Within r2SCAN+rVV10, monoclinic BiSb11 (No. 8) is found to have a bulk modulus B0 of 38 GPa.

Within DFT (r2SCAN), rhombohedral AsHSr (No. 160) is found to have a bulk modulus B0 of 37 GPa.

Within DFT (r2SCAN), orthorhombic O3Sr2Zn (No. 62) is found to have a bulk modulus B0 of 96 GPa.

LaY2PdPt2Sn3 (Amm2) was studied in DFT (r2SCAN), where its bulk modulus B0 equals 106 GPa.

Within r2SCAN+rVV10, monoclinic AsBa6BiSb2 (No. 14) is found to have a bulk modulus B0 of 24 GPa.

Within DFT (r2SCAN), tetragonal CuInPt (No. 129) is found to have a bulk modulus B0 of 139 GPa.

rhombohedral IrPt2Sn4 (No. 166) was studied in DFT (r2SCAN), where its bulk modulus B0 equals 130 GPa.

Within DFT (r2SCAN), orthorhombic Ge2Ni3 (No. 51) is found to have a bulk modulus B0 of 176 GPa.

Within DFT (r2SCAN), tetragonal BIr2Mg2Sr (No. 123) is found to have a bulk modulus B0 of 92 GPa.

Within DFT (r2SCAN), rhombohedral Bi6IrO12 (No. 148) is found to have a bulk modulus B0 of 76 GPa.

monoclinic CrCuS4Zr (No. 8) was studied in DFT (r2SCAN), where its bulk modulus B0 equals 64 GPa.

Within r2SCAN+rVV10, hexagonal Se8TaV3 (No. 187) is found to have a bulk modulus B0 of 44 GPa.

Within DFT (r2SCAN), tetragonal Au3Ba2GeZn4 (No. 115) is found to have a bulk modulus B0 of 64 GPa.

Within DFT (r2SCAN), monoclinic ordered La3NSe1.5S0.5 (No. 12) is found to have a bulk modulus B0 of 87 GPa.

NaBiCr2O8 (I-4m2) was studied in DFT (r2SCAN), where its bulk modulus B0 equals 78 GPa.

Within DFT (r2SCAN), trigonal La7Y2 (No. 162) is found to have a bulk modulus B0 of 24 GPa.